formula, symmetry, method, result
K2NaLiSe2, Ibam, r2SCAN+rVV10, size of the Na NMR quadrupolar coupling C_Q 1.22 MHz; frequency of the uppermost Na NQR line 0.662 MHz; lithium electric field gradient (V_zz) -0.03 ×10²¹ V/m²; (V_xx − V_yy)/V_zz at the Li site 0.07; size of the Li NMR quadrupolar coupling C_Q 0.029 MHz; frequency of the uppermost Li NQR line 0.014 MHz
Nb2CrSi6, C222, DFT-r2SCAN, E_f -0.38 eV atom⁻¹